Simulation summary

Task: estimate the r2SCAN result for the 193Ir Mössbauer spectrum of Co2Ni5Ir (Immm).
Answer: nuclear quadrupole splitting of Ir 1.84 mm/s, principal component of the electric field gradient at the iridium site 10.4 ×10²¹ V/m² and iridium electric field gradient (EFG) asymmetry parameter 0.99

Q: What does r2SCAN give for the 197Au Mössbauer spectrum of GdAuAs2 (Pnma)?
A: The nuclear quadrupole splitting of Au is 1.30 mm/s, the principal component of the electric field gradient at the gold site is 12.2 ×10²¹ V/m² and the gold electric field gradient (EFG) asymmetry parameter is 0.17.

Task: estimate the r2SCAN result for recoil-free γ-ray resonance absorption by gold-197 in Ni2Pt3Au (#123).
Answer: nuclear quadrupole splitting of Au 0.05 mm/s, principal component of the electric field gradient at the gold site 0.45 ×10²¹ V/m² and gold electric field gradient (EFG) asymmetry parameter 0.00

Task: estimate the r2SCAN result for recoil-free γ-ray resonance absorption by gold-197 in Sr2IrAuAl4 (#38).
Answer: nuclear quadrupole splitting of Au 1.75 mm/s, principal component of the electric field gradient at the gold site 15.8 ×10²¹ V/m² and gold electric field gradient (EFG) asymmetry parameter 0.52

Q: What does r²SCAN+rVV10 give for recoil-free γ-ray resonance absorption by gold-197 in KAuThTe3 (#63)?
A: The nuclear quadrupole splitting of Au is -0.49 mm/s, the principal component of the electric field gradient at the gold site is -4.51 ×10²¹ V/m² and the gold electric field gradient (EFG) asymmetry parameter is 0.30.

Task: estimate the r2SCAN result for recoil-free γ-ray resonance absorption by gold-197 in ZrPdAuAl (#186).
Answer: nuclear quadrupole splitting of Au -0.07 mm/s, principal component of the electric field gradient at the gold site -0.70 ×10²¹ V/m² and gold electric field gradient (EFG) asymmetry parameter 0.00

Q: What does r2SCAN give for recoil-free γ-ray resonance absorption by gold-197 in Mg5Au2 (#72)?
A: The nuclear quadrupole splitting of Au is -0.73 mm/s, the principal component of the electric field gradient at the gold site is -6.88 ×10²¹ V/m² and the gold electric field gradient (EFG) asymmetry parameter is 0.05.

Task: estimate the r2SCAN result for recoil-free γ-ray resonance absorption by gold-197 in BaLaAuO3 (#63).
Answer: nuclear quadrupole splitting of Au -5.89 mm/s, principal component of the electric field gradient at the gold site -55.3 ×10²¹ V/m² and gold electric field gradient (EFG) asymmetry parameter 0.14

Q: What does r2SCAN give for recoil-free γ-ray resonance absorption by iridium-193 in Ruddlesden–Popper Sr3Ir2O7 (#139)?
A: The nuclear quadrupole splitting of Ir is -0.82 mm/s, the principal component of the electric field gradient at the iridium site is -5.31 ×10²¹ V/m² and the iridium electric field gradient (EFG) asymmetry parameter is 0.00.

Q: What does r2SCAN give for recoil-free γ-ray resonance absorption by gold-197 in CaMgAu2Ga2 (#164)?
A: The nuclear quadrupole splitting of Au is 2.17 mm/s, the principal component of the electric field gradient at the gold site is 20.5 ×10²¹ V/m² and the gold electric field gradient (EFG) asymmetry parameter is 0.00.

Task: estimate the r2SCAN result for recoil-free γ-ray resonance absorption by gold-197 in SrAuAl (#194).
Answer: nuclear quadrupole splitting of Au 2.89 mm/s, principal component of the electric field gradient at the gold site 27.2 ×10²¹ V/m² and gold electric field gradient (EFG) asymmetry parameter 0.00

Q: What does r2SCAN give for recoil-free γ-ray resonance absorption by iridium-193 in Ca2IrPd3Ge4 (#115)?
A: The nuclear quadrupole splitting of Ir is -0.09 mm/s, the principal component of the electric field gradient at the iridium site is -0.57 ×10²¹ V/m² and the iridium electric field gradient (EFG) asymmetry parameter is 0.00.

Q: What does r2SCAN give for the 193Ir Mössbauer spectrum of Eu4Ir (I41/amd)?
A: The nuclear quadrupole splitting of Ir is -2.53 mm/s, the principal component of the electric field gradient at the iridium site is -16.4 ×10²¹ V/m² and the iridium electric field gradient (EFG) asymmetry parameter is 0.00.

Task: estimate the r2SCAN result for recoil-free γ-ray resonance absorption by gold-197 in CuAu6Zn8 (#148).
Answer: nuclear quadrupole splitting of Au -0.61 mm/s, principal component of the electric field gradient at the gold site -5.59 ×10²¹ V/m² and gold electric field gradient (EFG) asymmetry parameter 0.46

Task: estimate the r2SCAN result for the 197Au Mössbauer spectrum of Na4CoAuO5 (Cmcm).
Answer: nuclear quadrupole splitting of Au 2.28 mm/s, principal component of the electric field gradient at the gold site 20.6 ×10²¹ V/m² and gold electric field gradient (EFG) asymmetry parameter 0.52

Task: estimate the r2SCAN result for recoil-free γ-ray resonance absorption by gold-197 in Mg2Au2Zn (#71).
Answer: nuclear quadrupole splitting of Au 2.74 mm/s, principal component of the electric field gradient at the gold site 23.6 ×10²¹ V/m² and gold electric field gradient (EFG) asymmetry parameter 0.76